GGA-PBEsol predicts that O diffusion along the Σ13 (31-40)[0001] symmetric tilt grain boundary in hcp Ru (remark: the same calculation in r2SCAN missed its lab check) has an E_seg relative to the most stable bulk Ru site (negative = bound) of -1.99 eV.